Computed values

orthorhombic CaFeO3 (Pnma, No. 62) / r²SCAN+U / density 4.46 g/cm³ / energy above competing phases -18 meV/atom / states at Fermi level 0.12 per eV per atom
hexagonal Ga2S3 / r2SCAN meta-GGA / density 3.56 g/cm³ / cohesive energy 3.72 eV/atom; vs experiment: Ga2S3 (Cc): cohesive energy 3.92 eV per atom (heats of formation); Ga2S3 (α): density 3.65 g/cm³
orthorhombic Sb4TeS5 (Pmn21, No. 31) / r²SCAN+D4 / density 4.69 g/cm³ / energy above competing phases 20 meV/atom
tetragonal ScTaCo2Bi2 (I-42d, No. 122) / DFT (PBEsol) / density 11.37 g/cm³ / energy above competing phases 75 meV/atom
LiAg2SbSeS3 (Pc) / r2SCAN meta-GGA / density 4.47 g/cm³ / energy above competing phases 23 meV/atom / cohesive energy 3.09 eV/atom
InSnS2 (R-3m) / r²SCAN+rVV10 / density 5.37 g/cm³ / energy above competing phases 154 meV/atom / cohesive energy 3.54 eV/atom / states at Fermi level 0.45 per eV per atom
trigonal Y3SbTe2 (P-3m1, No. 164) / r²SCAN+rVV10 / density 6.09 g/cm³ / energy above competing phases 13 meV/atom / cohesive energy 4.99 eV/atom / states at Fermi level 0.47 per eV per atom
SrLaOs2Ir2Si4 (P-4m2) / r2SCAN meta-GGA / density 10.19 g/cm³ / energy above competing phases 3 meV/atom / cohesive energy 6.33 eV/atom / states at Fermi level 0.30 per eV per atom